First-principles data

Formula  Space group  Method  Result
Zn3Mg2S2Se3  #160  DFT-r2SCAN  calculated bandgap energy 2.26 eV
YSeF  Pnma  DFT-PBEsol  static k value 13.1